Calculated properties

[G0W0@ωB97X-D3(BJ)//ωB97X-D3(BJ)] gaseous Ir(C5Me5)(cod), name: (1,5-cyclooctadiene)(pentamethylcyclopentadienyl)iridium (remark: not checked against measurements): binding energy of the occupied level numbered 31 from the HOMO, degenerate sets counted once = 23.7 eV, binding energy of the occupied level numbered 32 from the HOMO, degenerate sets counted once = 24.3 eV, binding energy of the occupied level numbered 33 from the HOMO, degenerate sets counted once = 25.2 eV, binding energy of the occupied level numbered 34 from the HOMO, degenerate sets counted once = 27.0 eV